First-principles data

In2ZnSiO4 in C2/m was studied in MACE-MPA-0 (machine-learned potential), where its bulk modulus B equals 120 GPa.

TiTa2Se4 in C2/m was studied in PET-OMat-S (machine-learned potential), where its bulk modulus B equals 90 GPa.

La2PtAuGa4Al8 in I4/mmm was studied in DFT (PBEsol), where its bulk modulus B equals 96 GPa.

Within DFT (PBEsol), Mn5Zn in Cmmm (lattice fixed to that of Mn5Al) is found to have a bulk modulus B of 209 GPa.

Within DFT (PBEsol), Pd4Ag5 in Immm (lattice fixed to that of Pd4Cu5) is found to have a bulk modulus B of 400 GPa.

RbNaPb2Bi2 in P3m1 was studied in PET-OMat-S (machine-learned potential), where its bulk modulus B equals 16 GPa.

TiV2C2 in Immm was studied in PET-MAD-S 1.6 (machine-learned potential), where its bulk modulus B equals 195 GPa.

Within SevenNet-l3i5 (machine-learned potential), Rh5Ni in P-3m1 is found to have a bulk modulus B of 253 GPa.

Cr8Ta in I4/mmm was studied in MACE-MPA-0 (machine-learned potential), where its bulk modulus B equals 226 GPa.

Within r2SCAN meta-GGA, W5AlN6 in P3m1 is found to have a bulk modulus B of 297 GPa.

Within PET-OMat-S (machine-learned potential), Ag2CdSnSe2Te2 in Aem2 is found to have a bulk modulus B of 37 GPa.

Within PET-OMat-S (machine-learned potential), HfCo6Sn in P4/mmm is found to have a bulk modulus B of 149 GPa.

Within PET-MAD-S 1.6 (machine-learned potential), AgCd5 in I4/mcm (remark: doubtful: the cell is unstable against strain in DFT) is found to have a bulk modulus B of 57 GPa.

Mn6NO in R-3 was studied in DFT (PBEsol) (remark: not the ground state; doubtful), where its bulk modulus B equals 297 GPa.

Within MACE-MPA-0 (machine-learned potential), Cd2Zn2SeTe3 in P-4m2 is found to have a bulk modulus B of 42 GPa.

ordered CoSi0.5Ge0.5 in P21 (lattice fixed to that of Ru2SiGe) was studied in r2SCAN meta-GGA, where its bulk modulus B equals 31 GPa.